Formula, Space group, Case, Method, Result
Ti₂Si₃C₅, P3m1, -, r2SCAN, computed minimum direct band gap 1.454 eV
WVSi, I4mm, -, revTPSS, computed band gap 0.00 eV
CaCdGeP2, P63mc, -, SevenNet-l3i5 (machine-learned potential), ΔE_f -0.43 eV/atom
ordered Ca₀.₅Ba₀.₅ZrO₃, Amm2, -, PBE0@PBE, computed minimum direct band gap 6.186 eV
ordered SnTi₀.₅Zr₀.₅O₃, P4/mmm, -, r2SCAN, calculated density 5.967 g/cm3; mean nearest-neighbour (NN) spacing 2.150 Å; a-axis length 5.688 Å; lattice parameter c 4.064 Å; mean distance between the tin site and the 12 closest atoms 2.854 Å
ScGaO3, R3c, -2% uniaxial strain along [0001], GLLB-SC, electron band mass 0.49 m0
Mn3FeCo12, P4/mmm, -, LDA, ΔE_f -0.01 eV/atom
NaLiSe2, P3m1, -, PBE+D3(BJ)-ATM, V/N 21.6 Å³ per atom